{"formula": "FeB-type TiSi", "case": "(010) face, 7.3 Å film", "xc": "PBE", "E_surf [J m-2]": 1.91}
{"formula": "In4NPAs2", "sg": "#160", "case": "(11-20) face, 10.2 Å film", "xc": "PET-OMat-S (machine-learned potential)", "E_surf [J m-2]": 0.30}
{"formula": "Hf2WTiC4", "sg": "#12", "case": "(010) face, 7.9 Å film", "xc": "PBEsol", "remark": "doubtful: it includes the strain energy of another functional's geometry", "E_surf [J m-2]": 3.50}
{"formula": "CoCu2", "sg": "I4/mmm", "case": "(001) surface, 16.9 Å film", "xc": "MEAM (force field)", "E_surf [J m-2]": 1.39}
{"formula": "LaSbTe", "sg": "#129", "case": "(101) face, 7.9 Å film", "xc": "PBEsol", "E_surf [J m-2]": 0.69}
{"formula": "Ti2HfCN2", "sg": "Immm", "case": "(010) surface, 8.8 Å film", "xc": "PET-MAD-S 1.6 (machine-learned potential)", "E_surf [J m-2]": 1.52}
{"formula": "RuGa3", "sg": "#136", "case": "(100) face, 6.4 Å film", "xc": "LDA", "E_surf [J m-2]": 2.20}
{"formula": "hexagonal GaP", "case": "(11-20) face, 7.6 Å film", "xc": "PBEsol", "remark": "doubtful: it includes the strain energy of another functional's geometry", "E_surf [J m-2]": 0.80, "expt.": "GaP (zinc-blende, F-43m): surface energy 1.9 J/m² ((110) face)"}
{"formula": "GeSiO4", "sg": "#31", "case": "(100) face, 5.5 Å film", "xc": "PBE+D3(BJ)", "remark": "doubtful: it includes the strain energy of another functional's geometry", "E_surf [J m-2]": 1.30}
{"formula": "half-Heusler HfNiSn", "sg": "#216", "case": "(110) face, 10.8 Å film", "xc": "MACE-MPA-0 (machine-learned potential)", "E_surf [J m-2]": 1.64}
{"formula": "wurtzite CdTe", "sg": "P63mc", "case": "(11-20) surface, 7.0 Å film", "xc": "revPBE+D3(BJ)", "remark": "doubtful: it includes the strain energy of another functional's geometry", "E_surf [J m-2]": 0.41}
{"formula": "MnCo", "sg": "#187", "case": "(11-20) face, 4.9 Å film", "xc": "SevenNet-l3i5 (machine-learned potential)", "E_surf [J m-2]": 2.57}
{"formula": "rocksalt ZrC", "case": "(001) face, 14.0 Å film", "xc": "LDA", "remark": "doubtful: it includes the strain energy of another functional's geometry", "E_surf [J m-2]": 2.02, "expt.": "ZrC (Fm-3m): mean surface energy 0.9 J/m²"}
{"formula": "CdHfO3", "sg": "#12", "case": "(001) face, 14.1 Å film", "xc": "LDA", "remark": "doubtful: it includes the strain energy of another functional's geometry", "E_surf [J m-2]": 1.14}
{"formula": "wurtzite AlN", "sg": "#186", "case": "(10-10) face, 13.5 Å film", "xc": "PBE+D3", "remark": "doubtful: it includes the strain energy of another functional's geometry", "E_surf [J m-2]": 2.60}
{"formula": "FeCoPtNi", "sg": "#99", "case": "(110) face, 3.7 Å film", "xc": "PBE", "remark": "doubtful: it includes the strain energy of another functional's geometry", "E_surf [J m-2]": 2.32}
{"formula": "In2SiS", "sg": "R3m", "case": "(11-20) surface, 6.4 Å film", "xc": "LDA", "E_surf [J m-2]": 0.57}
{"formula": "TiTaSi2", "sg": "R-3m", "case": "(11-20) surface, 5.4 Å film", "xc": "optB86b-vdW", "remark": "doubtful: it includes the strain energy of another functional's geometry", "E_surf [J m-2]": 2.16}
{"formula": "Ti2WGe6", "sg": "#21", "case": "(001) face, 13.4 Å film", "xc": "PET-MAD-S 1.6 (machine-learned potential)", "E_surf [J m-2]": 1.41}
{"formula": "Pb5S3SeTe", "sg": "#160", "case": "(11-20) face, 4.3 Å film", "xc": "PBEsol", "E_surf [J m-2]": 0.26}
{"formula": "w-BN", "sg": "P63mc", "case": "(11-20) surface, 7.7 Å film", "xc": "PBEsol", "remark": "doubtful: it includes the strain energy of another functional's geometry", "E_surf [J m-2]": 2.51}
{"formula": "ZrTiSi4", "sg": "#22", "case": "(110) face, 8.5 Å film", "xc": "PBE", "remark": "doubtful: it includes the strain energy of another functional's geometry", "E_surf [J m-2]": 2.09}
{"formula": "Cu3Au-type ZrIr3", "case": "(111) face, 9.2 Å film", "xc": "r2SCAN", "remark": "doubtful: it includes the strain energy of another functional's geometry", "E_surf [J m-2]": 2.59}
{"formula": "rocksalt PbSe", "sg": "#225", "case": "(110) face, 19.2 Å film", "xc": "PBE", "remark": "doubtful: it includes the strain energy of another functional's geometry", "E_surf [J m-2]": 0.32}